Formula, Symmetry, System, Functional, Remark, Result
OsSr2H6, Fm-3m, "(110) surface plane, 8.0-Å-thick slab", BLYP, doubtful: it includes the strain energy of another functional's geometry, surface energy 0.63 J/m2
Cd5STe4, Cm, "P substituting for Te (site 4 of 4), 1 in 12", r²SCAN, -, lattice constant a 14.94 Å; lattice constant b 4.491 Å; lattice constant c 11.05 Å; mean distance from the doped site to its 4 nearest neighbours 2.511 Å; change in volume per atom -2.270 %
Ru2CaP2, I4/mmm, "neutral V(Ca) defect, supercell of 25 atoms", r²SCAN, -, mean outward shift of the defect site's first shell of neighbours 0.002 Å; largest shift of a host atom 0.037 Å
RuMoNbC, P-6m2, -, HSE06, doubtful: it includes the strain energy of another functional's geometry, formation energy -0.22 eV/atom